Calculated properties

DFT-r2SCAN gives Re$_{3}$W$_{5}$Ta$_{4}$C$_{8}$N$_{4}$ (Imm2, no. 44) a mass per unit volume of 15.63 g/cc, a formation energy with respect to competing phases of 82 meV/atom, an atomisation energy per atom of 7.73 eV atom⁻¹ and a D(E$_{F}$) of 0.23 per eV per atom.

DFT-r2SCAN gives the (11$\bar{2}$3) surface of Sn$_{3}$MgAg$_{2}$Se$_{2}$S$_{6}$ (R$\bar{3}$m, no. 166) a surface energy of 0.5 J/m².

DFT-r2SCAN predicts that rubidium mercury hydride (Rb$_{2}$HgH$_{4}$) (Fddd, no. 70) has a magnetic moment of 0.0 μ_B/atom.

r2SCAN+rVV10 gives the (110) surface of cubic CdSe (F$\bar{4}$3m, no. 216) a surface energy of 0.5 J/m².

DFT-r2SCAN gives the (101) surface of ScSF (P42/mmc) (remark: may be polar) a surface energy of 1.0 J/m².

r2SCAN+rVV10 predicts that InGeAsS (P6$_{3}$mc, no. 186) has a formation energy with respect to competing phases of 49 meV/atom.

DFT-r2SCAN predicts that AlCrO3 (P63/mmc) has a maximum magnetic moment on an individual atom of 2.46 μ_B, a net magnetization of 0.00 T and an energy of the lowest non-ferromagnetic order relative to the ferromagnetic state of -5 meV per magnetic atom.

DFT-r2SCAN predicts that the Pt-Cu-Ag compound Pt$_{3}$CuAg$_{2}$ (R$\bar{3}$m, no. 166) has a mean atomic volume of 15 Å³/atom.